Calculated properties

Formula	Symmetry	Method	DOS near E_F (about ±0.4 eV) [states/eV per atom]	Frequency of the highest optical mode at Γ in the computed cell [1/cm]	In2PSb–In2PAs mixing energy (C2/m endmembers as reference) [meV atom⁻¹]
In6P3Sb2As	C2/m, no. 12	r²SCAN	0.417	243.7	6.844